Relaxed structures from a DFT study of N on O's site near the interface of SiO2 on the polar faces of Al0.25Ga0.75N

They can include metastable forms and reference structures, such as a clean host or a free molecule. Learned potentials proposed many of the starting structures, and made any amorphous part.

A periodic cell (Al40Ga118H12N151O145Si66, charge +2, net moment 1 μB), relaxed in HSE06:
532
Lattice="11.0371 11.4701 0 -11.9201 11.4701 0 0.8757 -0.6175 24.9292" pbc="T T T"
N 2.294 8.85 0.44
N -3.022 7.229 0.47
N -3.417 18.653 0.49
N 1.869 20.251 0.509
N -2.059 4.172 0.645
N 4.637 11.069 0.579
N 3.304 5.724 0.713
N 0.158 6.456 0.7
N -6.085 7.936 0.713
N 5.43 7.946 0.684
N -2.535 15.622 0.695
N 5.806 16.363 0.731
N 2.86 17.161 0.738
N -0.284 17.882 0.735
N 1.058 3.395 0.829
N -0.754 9.58 0.824
N 7.814 10.343 0.83
N -3.755 10.366 0.842
N -6.881 11.035 0.837
N -9.933 11.869 0.831
N 6.811 13.38 0.847
N -5.688 16.366 0.754
N -1.033 1.133 0.89
N 1.433 11.888 0.875
N -1.565 12.599 0.933
N -4.719 13.367 0.905
N -7.795 14.129 0.929
N 0.586 14.851 0.87
N -1.147 21.025 0.854
N 3.702 14.157 0.952
Ga -3.444 5.417 1.221
Ga -1.198 7.723 1.219
Ga 4.096 9.313 1.21
Ga -1.617 19.172 1.246
Ga -0.313 4.702 1.325
Ga 1.919 7.043 1.263
Ga -4.286 8.533 1.326
Ga 7.233 8.533 1.297
Ga -7.412 9.236 1.348
Al -10.407 10.04 1.289
Al 1.035 10.071 1.276
Ga 6.368 11.563 1.338
Ga 3.307 12.314 1.31
Ga -3.892 16.888 1.265
Ga 1.474 18.451 1.313
Al 0.657 1.646 1.431
Ga -2.425 2.393 1.358
Ga 2.804 3.982 1.417
Al 5.02 6.195 1.381
Al -2.026 10.858 1.432
Al 9.516 10.863 1.425
Ga -2.92 13.863 1.426
Ga 2.348 15.419 1.442
Ga -0.778 16.146 1.371
Al 4.583 17.625 1.388
Ga -5.125 11.573 1.485
Ga -8.168 12.326 1.476
Al 0.139 13.116 1.471
Ga -6.024 14.649 1.518
Ga 5.484 14.636 1.49
N -3.44 5.456 3.215
N 1.973 7.019 3.243
N -1.21 7.726 3.197
N 7.164 8.495 3.243
N 4.105 9.235 3.208
N 1.093 9.985 3.19
N -3.888 16.924 3.245
N -1.641 19.191 3.221
N 0.673 21.458 3.209
N 0.658 1.64 3.297
N 2.82 4.004 3.348
N -0.299 4.692 3.265
N 5.008 6.229 3.275
N -4.33 8.494 3.268
N -7.379 9.212 3.304
N -2.051 10.793 3.305
N 9.457 10.804 3.296
N 6.338 11.565 3.285
N 3.284 12.326 3.281
N 0.175 13.112 3.33
N 8.55 13.878 3.307
N -0.757 16.155 3.306
N 4.566 17.687 3.287
N 1.529 18.474 3.285
N -5.147 11.567 3.392
N -8.194 12.337 3.384
N -2.955 13.878 3.363
N -6.018 14.684 3.422
N 5.476 14.677 3.4
N 2.366 15.464 3.371
Ga -1.14 1.135 3.902
Ga 1.039 3.442 3.931
Ga -2.082 4.213 3.899
Al 3.263 5.761 3.905
Ga 0.164 6.487 3.859
Ga -2.966 7.222 3.885
Al -6.051 7.973 3.907
Al 5.425 8.002 3.857
Al 2.383 8.766 3.872
Ga -0.702 9.504 3.855
Ga 7.665 10.285 3.898
Ga 4.578 11.027 3.907
Ga -9.981 11.791 3.922
Ga 1.508 11.799 3.872
Ga -1.604 12.592 3.936
Ga 6.784 13.348 3.946
Ga 3.689 14.124 3.944
Ga -2.534 15.683 3.94
Al 5.886 16.444 3.914
Al -5.603 16.459 3.929
Al 2.823 17.212 3.929
Ga -0.281 17.946 3.894
Ga -3.41 18.701 3.891
Al 1.928 20.218 3.926
Ga -1.136 20.974 3.862
Ga -3.813 10.268 3.957
Ga -6.906 11.011 3.987
Ga -4.712 13.365 4.009
Ga -7.797 14.153 3.992
Ga 0.589 14.902 3.957
N -2.036 4.22 5.846
N 3.232 5.762 5.805
N 0.187 6.458 5.831
N -2.957 7.249 5.837
N -6.063 8.024 5.808
N 5.413 8.033 5.767
N 2.403 8.745 5.798
N -0.706 9.518 5.803
N 1.496 11.814 5.816
N 9.88 12.594 5.835
N -5.599 16.449 5.821
N 5.885 16.446 5.809
N 2.791 17.232 5.829
N -3.404 18.72 5.839
N 1.954 20.211 5.843
N -1.145 20.987 5.812
N 0.999 3.451 5.86
N -3.855 10.308 5.899
N 7.62 10.315 5.851
N -6.885 11.005 5.932
N 4.597 11.014 5.87
N -9.989 11.808 5.855
N -1.607 12.586 5.868
N -4.734 13.321 5.932
N 6.754 13.315 5.88
N -7.806 14.132 5.915
N 3.675 14.125 5.881
N 0.553 14.918 5.884
N -2.483 15.69 5.881
N -0.253 17.925 5.863
Al -0.297 4.703 6.434
Al 1.927 6.99 6.411
Ga -1.175 7.745 6.443
Al 4.142 9.261 6.438
Ga 1.057 10.035 6.443
Ga 9.422 10.795 6.418
Ga 8.54 13.875 6.436
Al 1.486 18.454 6.449
Ga -1.625 19.211 6.448
Ga 0.606 1.637 6.462
Ga 2.775 3.974 6.463
Ga -3.398 5.464 6.504
Ga 5.008 6.258 6.5
Ga -4.3 8.503 6.512
Ga 7.171 8.515 6.484
Al -7.34 9.246 6.482
Ga -2.044 10.785 6.454
Al -5.153 11.562 6.505
Al 6.322 11.565 6.464
Ga -8.223 12.321 6.496
Ga 3.258 12.316 6.468
Ga 0.175 13.096 6.466
Ga -2.938 13.874 6.47
Ga -6.024 14.672 6.514
Ga 5.459 14.659 6.479
Ga 2.342 15.431 6.459
Al -0.738 16.17 6.46
Ga -3.846 16.941 6.519
Ga 4.573 17.711 6.517
Ga 0.608 21.497 6.48
N -0.298 4.674 8.319
N 1.93 6.968 8.315
N 9.415 10.784 8.35
N -0.738 16.148 8.341
N 0.635 1.594 8.398
N 2.807 3.928 8.394
N -1.202 7.77 8.387
N 7.127 8.485 8.447
N -7.306 9.228 8.395
N 4.176 9.236 8.352
N 1.066 10.098 8.411
N -2.041 10.775 8.386
N -5.161 11.582 8.393
N 6.309 11.587 8.358
N -8.25 12.363 8.443
N 3.229 12.364 8.421
N 0.207 13.058 8.408
N -2.945 13.862 8.386
N 8.529 13.862 8.354
N 5.423 14.704 8.434
N 2.37 15.402 8.393
N 1.49 18.451 8.358
N -1.659 19.232 8.389
N -3.446 5.444 8.456
N 5.056 6.25 8.494
N -4.341 8.482 8.471
N -6.057 14.703 8.463
N -3.893 16.915 8.468
N 4.619 17.717 8.507
N 0.615 21.561 8.458
Ga 0.12 6.467 8.925
Ga 2.384 8.764 8.906
Al -7.808 14.157 8.949
Al 3.675 14.154 8.934
Ga -0.328 17.943 8.944
Ga 1.026 3.404 9.024
Ga -2.066 4.168 9
Ga 3.273 5.693 9.033
Ga -0.706 9.534 9.047
Ga -3.822 10.285 9
Ga 7.639 10.29 8.978
Ga -6.917 11.041 9.032
Ga 4.556 11.047 9.01
Al 1.514 11.849 9.023
Al -9.977 11.866 9.008
Ga -1.607 12.582 8.965
Ga 9.854 12.58 8.952
Ga -4.713 13.382 9.033
Ga 6.762 13.383 9.008
Ga 0.593 14.873 9.027
Ga -2.506 15.646 9.018
Ga 2.835 17.162 9.05
Ga 1.95 20.236 8.969
Ga -1.2 21.004 9.018
Ga -2.958 7.232 9.094
Al 5.417 8.013 9.144
Al -5.605 16.43 9.145
Al 5.879 16.423 9.137
Ga -3.421 18.71 9.096
Al -6.049 8.005 9.167
N 0.158 6.489 10.848
N -7.842 14.191 10.789
N 3.641 14.203 10.771
N -2.046 4.104 10.909
N 2.356 8.697 10.851
N -3.787 10.297 10.918
N 7.666 10.294 10.893
N -1.614 12.6 10.868
N 9.845 12.591 10.853
N -2.486 15.585 10.927
N -0.291 17.979 10.864
N 0.99 3.318 10.965
N 3.199 5.726 11.018
N -2.928 7.226 11.032
N -0.663 9.574 11.042
N -6.948 11.026 11.005
N 4.522 11.026 10.994
N -9.957 11.877 10.958
N 1.544 11.866 10.977
N -4.667 13.38 10.985
N 6.808 13.385 10.958
N 0.554 14.8 10.969
N 2.758 17.218 11.032
N -3.402 18.707 11.035
N 1.911 20.204 10.967
N -1.18 21.043 11.002
N -6.115 8.076 11.144
N 5.336 8.077 11.136
N -5.612 16.402 11.108
N 5.871 16.404 11.105
Al 1.874 6.959 11.178
Al 1.423 18.442 11.22
Ga 0.608 21.549 11.321
Ga -8.138 12.45 11.449
Al 0.527 1.561 11.532
Ga -0.286 4.676 11.5
Ga 1.153 10.057 11.479
Ga -2.038 10.84 11.495
Ga 9.388 10.847 11.518
Ga -5.139 11.582 11.52
Ga 6.336 11.586 11.505
Ga 3.358 12.471 11.476
Al 0.115 13.035 11.531
Al -2.897 13.849 11.538
Al 8.572 13.843 11.536
Ga -0.722 16.156 11.514
Ga -6.103 14.552 11.579
Ga 5.377 14.551 11.57
Ga 2.308 15.373 11.648
Ga 2.739 3.895 11.654
Ga -3.313 5.397 11.662
Ga -1.142 7.734 11.727
Ga -4.24 8.524 11.652
Ga 7.205 8.543 11.666
Al 3.946 9.34 11.669
Ga -3.763 16.878 11.669
Ga -1.616 19.21 11.724
Ga 4.965 6.221 11.807
Al -7.473 9.344 11.755
Ga 4.535 17.696 11.813
O -6.816 13.462 13.045
O 4.642 13.456 13.023
O 0.24 0.962 13.142
O 2.809 9.697 13.137
H 2.799 3.771 13.179
O -0.092 5.116 13.241
H -0.912 7.848 13.243
O -0.182 12.496 13.162
O -2.628 13.615 13.235
O 8.874 13.602 13.225
H 2.367 15.251 13.17
O -0.52 16.635 13.249
H -1.389 19.36 13.237
O -8.231 9.668 13.344
O -5.038 11.259 13.291
O 6.488 11.376 13.271
O -2.778 5.204 13.376
O -3.844 8.867 13.418
O 7.543 8.909 13.429
O -3.205 16.719 13.38
O 4.95 6.053 13.638
O -2.355 11.059 13.622
O 4.513 17.584 13.646
O 9.089 11.037 13.66
Si -3.883 10.367 13.947
Si 9.862 12.546 13.918
Si -1.606 12.586 13.911
Si 7.511 10.402 14.009
Si -1.386 5.181 14.18
Si -1.816 16.717 14.186
Si 4.755 13.683 14.642
Si -6.686 13.774 14.634
O 3.183 7.614 14.691
Si 3.073 9.216 14.704
O -5.571 14.965 14.741
O 5.922 14.82 14.846
Si -8.262 9.255 14.917
Si 4.114 6.318 14.987
O 4.509 9.861 14.994
Si 3.746 17.763 15.049
O 2.914 19.142 15.01
O 3.277 14.105 15.144
O -1.271 3.955 15.222
O -1.385 6.49 15.169
O -8.151 14.098 15.227
O -1.712 15.483 15.223
O 2.597 16.626 15.244
O -1.823 18.026 15.175
O 3.038 5.134 15.294
O -0.843 1.408 15.461
O -4.337 10.495 15.51
O 6.988 10.488 15.546
O 5.131 12.393 15.517
O -6.142 12.535 15.542
O -1.307 12.92 15.462
O -6.981 9.993 15.59
O 1.19 3.146 15.703
O 0.729 14.66 15.731
O -9.574 9.603 15.826
O 1.968 9.574 15.838
Si 2.27 15.157 15.834
Si 2.71 3.666 15.879
O -3.697 5.471 15.938
Si 5.429 10.854 15.869
Si -5.81 11.02 15.86
O -4.201 17.12 15.867
Si -0.384 2.884 16.004
Si -0.842 14.4 16.001
Si -4.822 15.614 16.026
Si 6.706 15.43 16.133
Si -2.524 6.578 16.287
Si -2.98 18.158 16.273
O -6.335 6.398 16.388
O 5.016 6.57 16.356
O -2.846 8.188 16.485
O 8.646 8.278 16.518
O -0.503 9.523 16.544
O -3.788 14.54 16.65
O -1.013 21.17 16.657
O 7.751 14.367 16.754
Si 1.012 9.372 17.137
O -5.992 15.746 17.144
Si 0.519 20.89 17.143
Si -1.941 9.298 17.24
O 5.57 15.598 17.28
Si 9.463 9.405 17.359
O 4.97 10.571 17.384
O -2.72 10.736 17.434
O 2.59 15.207 17.396
O 2.952 3.71 17.464
O -0.809 2.971 17.575
O -5.91 10.955 17.596
O -1.33 14.471 17.566
Si 5.558 5.758 17.68
O 8.567 10.721 17.678
Si 5.197 17.1 17.745
O -2.494 17.629 17.728
O -1.987 6.152 17.753
O 1.124 7.945 17.935
O 0.605 19.42 17.879
Si -2.897 14.464 17.998
Si -2.356 2.887 18.093
O 1.338 10.554 18.215
O -10.058 10.541 18.253
O -4.526 6.201 18.549
O 6.884 6.268 18.514
O 4.359 5.594 18.742
N -5.197 11.21 18.656
Si -3.392 11.473 18.683
O -3.224 13.044 18.726
Si 3.078 4.607 18.78
O -1.619 8.904 18.777
Si 2.678 16.042 18.751
O 3.976 17.016 18.792
O -2.046 20.361 18.844
Si -3.005 5.713 18.934
Si 4.917 11.05 18.922
O 8.489 13.011 18.941
O 1.391 17.015 18.89
Si -3.522 17.237 18.913
O 1.775 5.539 18.98
Si 8.006 11.484 19.017
O -3.379 15.613 19.036
O -2.829 4.108 19.061
O 4.001 12.385 19.082
Si 0.909 18.519 19.211
Si 1.39 7.078 19.3
O 6.432 11.449 19.252
O -7.432 12.442 19.427
O 4.372 9.793 19.811
Si -10.287 11.084 19.765
Si 1.147 11.066 19.752
O 2.826 14.873 19.841
O 3.295 3.486 19.93
Si -6.47 11.254 19.943
O 2.006 1.178 19.993
O 2.661 7.752 20.033
O -7.006 9.741 20.012
O 1.623 12.584 20.007
O 2.137 19.282 19.954
Si -1.622 9.842 20.1
O -2.99 10.741 20.059
O -0.422 10.912 20.129
Si 3.09 13.301 20.079
Si 9.928 9.797 20.191
O 11.154 10.841 20.199
O -0.348 18.317 20.234
O -2.537 6.439 20.291
O 0.104 6.982 20.31
O 8.621 10.713 20.306
Si -8.507 13.4 20.25
O -3.016 17.921 20.279
Si 3.223 9.102 20.72
Si -8.299 9.047 20.762
O 1.981 10.143 20.777
O -9.355 10.27 20.819
Si -1.73 18.549 21.04
Si -1.316 7.16 21.058
O -1.58 8.753 21.262
O -1.859 20.138 21.314
O -5.881 11.711 21.38
O 3.876 13.342 21.485
O -7.891 13.391 21.766
O 5.348 11.221 22.102
O -7.904 8.59 22.252
O 3.622 8.708 22.253
Si -6.628 12.699 22.458
O -1.431 6.574 22.593
Si 4.778 12.625 22.59
O -1.82 17.905 22.556
O 5.355 4.182 23.223
O -0.028 4.376 23.228
O 1.556 7.333 23.241
O 6.175 8.644 23.154
O 4.952 15.744 23.206
O -1.065 1.937 23.341
O -2.7 4.025 23.343
O 2.767 4.718 23.345
O -5.559 8.728 23.266
O -0.454 15.708 23.286
O 1.136 18.679 23.283
O -4.143 6.333 23.389
O -5.528 13.396 23.36
O -1.772 13.377 23.402
O 5.948 13.424 23.378
O -3.152 15.559 23.375
O 2.328 16.091 23.385
O -4.497 17.739 23.41
O 1.8 0.789 23.461
O 4.708 6.612 23.53
Ga 6.053 10.383 23.519
O -7.407 11.511 23.463
O 1.076 12.342 23.515
O -2.917 8.418 23.556
Si 2.686 8.406 23.559
O 8.78 8.353 23.568
O -1.349 10.444 23.552
O 10.39 10.378 23.605
O -3.99 10.926 23.58
O 7.797 10.921 23.558
O 4.153 18.104 23.585
Si 2.295 19.707 23.616
Ga 1.205 5.598 23.675
Si -2.593 6.85 23.68
O 1.965 9.874 23.691
O 3.659 12.125 23.728
Ga 6.58 15.174 23.713
Ga 0.761 16.952 23.719
Si -2.941 18.238 23.679
Ga -0.017 0.588 23.843
Si -1.234 3.475 23.753
Si 4.218 5.09 23.844
Si 6.169 7.251 23.84
O -9.459 9.723 23.755
Si -1.732 14.919 23.811
Ga -4.899 15.249 23.75
Si -5.405 7.278 23.875
Ga -5.692 10.384 23.89
Ga -0.665 12.073 23.889
Si 3.765 16.528 23.87
Si -2.789 9.943 23.998
Si 8.915 9.887 23.989
Si -9.03 11.245 24.008
Si 2.255 11.423 24.05
H 1.977 2.779 24.736
H 0.08 9.046 24.733
H -3.878 12.691 24.813
H 7.634 12.721 24.754
H -6.781 13.524 24.848
H 1.492 14.221 24.776
H -0.319 20.497 24.764
H 4.672 13.575 24.868
